Calculated properties

When YAlGeO5 (space group Pbam) is calculated with DD-r2SCANH with spin-orbit coupling, the calculated band gap Eg is 7.33 eV.
We ran r2SCAN on the (102) surface of tetragonal Cu2YSi2 (space group I4/mmm) and found that its E_vac − EF is 3.62 eV.
We ran Boltzmann equation in r2SCAN+rVV10 on monoclinic InSbTe3 (space group P2_1/m) (temperature: 300) and found that its r2SCAN BTE mode-averaged phonon linewidth normalized by frequency at 300 K is 3.70 % and its fractional contribution of intermode tunnelling to κph at T = 300 K from the phonon Boltzmann equation in r2SCAN is 11.74 %.
We ran Meep, on r2SCAN on tetragonal Pd3MgY2 (space group P4/mmm) and found that its WGP extinction ratio at 365 nm is 16.7 dB and its WGP transmission T (λ = 365 nm) is 63 %.
We ran Boltzmann equation in r2SCAN+rVV10 on AsS2 (space group P21) and found that its fractional contribution of intermode tunnelling to κph at T = 300 K from the phonon Boltzmann equation in r2SCAN is 5.83 %, its anisotropy factor κ_lat(max)/κ_lat(min) at T = 300 K from the BTE with the r2SCAN meta-GGA is 1.96, its lowest directional κL at 300 K (r2SCAN, phonon BTE) is 1.21 W/(m·K), its r2SCAN BTE mode-averaged phonon linewidth normalized by frequency at 300 K is 1.60 % and its directionally averaged lattice thermal conductivity κL at 300 K from the r2SCAN phonon BTE is 1.69 W/(m·K).
We ran r2SCAN+rVV10 on Cd2PCl2 (space group P21/c) and found that its formation energy is -0.93 eV atom⁻¹.
We ran r2SCAN, with independent particles on V6Mo5Ir (space group Immm) and found that its film k at 193 nm is 2.91, its index of refraction of the film at 193 nm is 0.90 and its film thickness required to reach an optical density of 3 at 193 nm is 38 nm.
We ran r2SCAN on hexagonal V2Sc3Si3 (space group P6_3/mcm) and found that its site magnetic moment (max.) is 1.44 μB, its magnetization is 0.00 T, its magnitude of the spin polarisation P at the Fermi energy is 0.00 % and its energy change from FM to the most stable non-FM ordering is -79 meV per magnetic atom.
We ran r2SCAN+rVV10, for the best-conducting or the mean polarisation on orthorhombic NiMo12Si3 (space group Pmmm) (remark: above a zero of ε1 at 1.35 eV that is too damped to count) and found that its lowest plasmon energy (best-conducting or mean polarization) is 23.26 eV.
When monoclinic Nb2TiC3 (space group C2/m) is calculated with isotropic Eliashberg theory in r2SCAN, the r2SCAN superconducting transition temperature from isotropic Eliashberg theory is 8.0 K.
When Ba6Pd2Ag (space group P-31m) is calculated with linear response in PBEsol, the electron-phonon coupling parameter λel-ph is 0.20.
We ran r2SCAN on orthorhombic Hf3B4 (space group Immm) and found that its V/N is 11.6 Å^3/atom.